{"compound": "Al2B3N5", "space_group": "#160", "system": "-2.25% (0001) biaxial strain, out-of-plane dimension fixed", "method": "PET-MAD-S 1.6 (machine-learned potential)", "total energy per atom referenced to zero strain [meV atom⁻¹]": 17.94, "average in-plane stress (σ_xx + σ_yy)/2 (tensile > 0) [GPa]": -17.53}